{"compound": "3C-carborundum", "space_group": "#216", "system": "-2% isotropic strain within the (111) plane", "method": "GW (G0W0@PBE)", "theoretical minimum vertical band gap [eV]": 5.468, "measured": "unstrained SiC (cubic, F-43m): smallest direct gap = 6.0 eV (300 K)"}
{"compound": "orthorhombic Ag2S (disilver sulfide)", "space_group": "#63", "system": "-2.4% isotropic strain within the (001) plane", "method": "SCAN", "theoretical minimum vertical band gap [eV]": 1.521, "measured": "unstrained Ag2S (α, P21/c): band gap = 0.9 eV (bulk, approximate value)"}
{"compound": "trigonal Sc3C2Br", "space_group": "#164", "method": "PBEsol", "theoretical minimum vertical band gap [eV]": 0.451}
{"compound": "monoclinic InGaAlSb3", "space_group": "#8", "method": "GW (G0W0@PBE)", "theoretical minimum vertical band gap [eV]": 0.937}
{"compound": "GaAlAsSb", "space_group": "P3m1", "method": "PBE0", "theoretical minimum vertical band gap [eV]": 1.322}
{"compound": "orthorhombic MgCd2STe2", "space_group": "#44", "method": "HSE06@PBE", "theoretical minimum vertical band gap [eV]": 1.565}
{"compound": "sphalerite-type cadmium(II) telluride", "system": "-3% isotropic strain within the (001) plane", "method": "PW91", "theoretical minimum vertical band gap [eV]": 0.550, "measured": "unstrained CdTe (zinc blende, F-43m): band gap = 1.5 eV"}
{"compound": "RbTlBi2O4", "space_group": "C2", "method": "r2SCAN+D3(BJ)", "theoretical minimum vertical band gap [eV]": 2.535}
{"compound": "antifluorite K2O", "space_group": "Fm-3m", "method": "PBE", "theoretical minimum vertical band gap [eV]": 2.173}
{"compound": "rhombohedral ScIn2GaO6", "space_group": "#146", "method": "HSE06", "theoretical minimum vertical band gap [eV]": 3.886}
{"compound": "trigonal ScInAlN3", "space_group": "#156", "system": "+1% isotropic strain within the (0001) plane", "method": "PBEsol", "theoretical minimum vertical band gap [eV]": 2.265}
{"compound": "Li8HfO6", "space_group": "R-3", "method": "revPBE", "theoretical minimum vertical band gap [eV]": 5.862}
{"compound": "cubic dilithium sulfide", "system": "+1% isotropic strain within the (001) plane", "method": "MS2", "theoretical minimum vertical band gap [eV]": 4.921}
{"compound": "cubic K2TaNbO6", "space_group": "#225", "system": "-1.6% isotropic strain within the (001) plane", "method": "PBE", "theoretical minimum vertical band gap [eV]": 1.823}
{"compound": "cubic Cs2NaInF6", "space_group": "#225", "method": "PBE", "theoretical minimum vertical band gap [eV]": 5.284}
{"compound": "trigonal Ca3P2 (tricalcium diphosphide)", "space_group": "#164", "system": "-1% axial strain in the [11-20] direction", "method": "GW (G0W0@PBE)", "theoretical minimum vertical band gap [eV]": 2.593}